First-principles data

formula, space group, method, lowest optical phonon at the zone centre (negative if imaginary) [cm⁻¹]
Ru2PtGa3, P4/mmm, SevenNet-0 (machine-learned potential), 46.13
C4H10F4GeS2, P2_1/c, rVV10, 11.39
Mn2PtNi9, P4/mmm, MACE-MPA-0 (machine-learned potential), 88.61
Sc4Ag2AuAl, R-3m, SevenNet-0 (machine-learned potential), 42.34